Computed values

HSE run on příbramite (CuSbSe2) in Pnma, +1.5% biaxial strain in the (001) plane finished: calculated band gap = 1.20 eV [measured: unstrained CuSbSe2 (Pnma): optical gap = 1.05 eV]
GGA-PBEsol run on MnFeCo3Ni3 in No. 99, uniaxially strained by +2% along [110] finished: mean transverse strain = -0.509 %